Calculated properties

Compound, Symmetry, System, Functional, Remark, Result
TiMnRuAl, F-43m, "(110) surface, 8.4 Å film", r²SCAN, doubtful: it includes the strain energy of another functional's geometry, γ_surf 2.00 J m⁻²
Ni2Si, Pmmn, "neutral Ni vacancy (12-fold site), 36-atom cell", AM05, -, DOS near E_F (about ±0.4 eV) 0.456 states/eV per atom
GeSi3, Pmmn, "(100) surface, 9.7 Å film, hydrogen-capped", HSE, -, electron affinity (EA) 3.31 eV
Ag1 In1 Sn3, C2/m, "(0 0 1) surface, 17.4 Å thick", HISS, -, calculated band-gap energy 0.00 eV
TaMoS3Te, Pm, "N substituting for S (site 1 of 6), 1 in 12", rVV10, -, substitution energy 1.86 eV
C2 Ga2 Mo3 V1, P3m1, "(112̄0) surface, 6.0 Å thick", GGA-PBEsol, "doubtful: the average over energy may be far from the value at the Fermi level itself, and can even change the other way", DOS near E_F (about ±0.2 eV) 0.899 states/eV per atom
Au1 Bi1 Cs2, Cmcm, "Bi_Au⁰ center, 32 atoms per supercell, pure elements as reference", PET-OMat-S (machine-learned potential), doubtful, formation energy 0.86 eV
Ca2 Mn1 O7 V1, Cm, -, HSE, -, calculated widest gap in the density of states around E_F 3.160 eV; calculated ε(lowest unoccupied) − ε(highest occupied) 3.160 eV; largest atomic spin magnetic moment 1.593 μB
Sn3Sb2Se6, P-31m, "(10-11) surface, 9.3 Å film", HSE12s, -, calculated band-gap energy 0.57 eV
Al5 Co1 Ta1, P4/mmm, "Cu_Co center, site fraction 1/4", TM, doubtful: it includes the strain energy of another functional's geometry, substitution energy 1.35 eV
ordered Ga₀.₈Al₀.₂P₀.₆Sb₀.₄, Cm, "(0 1 0) surface, 8.1 Å thick", HSEsol+SOC, doubtful: it includes the strain energy of another functional's geometry, γ_surf 0.73 J m⁻²
Fe1 Gd1 Si1, P4/nmm, "V_Si⁰ center, 24-atom supercell", GGA-PBEsol, doubtful, average outward breathing displacement of the defect's nearest neighbours -0.182 angstrom; maximum host-atom displacement 0.188 angstrom